Computed values

hexagonal Ca2SeTe (space group #187) was studied in PET-OMAD-S (machine-learned potential) (remark: without LO-TO splitting), where its highest-frequency Γ mode without LO–TO splitting equals 224 cm^-1.
Within DFT-PBEsol, trigonal La2AgIn3 (space group #156) (at 4.5 GPa) (remark: without LO-TO splitting) is found to have a highest-frequency Γ mode without LO–TO splitting of 173 cm^-1.
Y3GaO6 (space group Cmc21) (at 12 GPa) was studied in SevenNet-l3i5 (machine-learned potential) (remark: without LO-TO splitting), where its highest-frequency Γ mode without LO–TO splitting equals 675 cm^-1.
triclinic Bi4O7 (space group #2) (+2% biaxial strain parallel to (001), zero out-of-plane strain) was studied in DFT-r2SCAN (remark: without LO-TO splitting), where its highest-frequency Γ mode without LO–TO splitting equals 638 cm^-1.
rhombohedral Zn2GaAl3O8 (space group #166) (biaxially strained by -1.2% in the (0001) plane) was studied in DFT-r2SCAN (remark: without LO-TO splitting), where its highest-frequency Γ mode without LO–TO splitting equals 776 cm^-1.
orthorhombic SrLuAuS3 (space group #63) was studied in DFT-HSE06 (remark: without LO-TO splitting), where its highest-frequency Γ mode without LO–TO splitting equals 314 cm^-1.
Within DFT-r2SCAN, monoclinic Lu2InSn3O6 (space group #12) (biaxially strained by -1% in the (010) plane) (remark: without LO-TO splitting) is found to have a highest-frequency Γ mode without LO–TO splitting of 576 cm^-1.
Within rVV10, GeSb2S2Te2 (space group R3m) (+1.2% shear strain between [11-20] and [0001]) (remark: without LO-TO splitting) is found to have a highest-frequency Γ mode without LO–TO splitting of 232 cm^-1.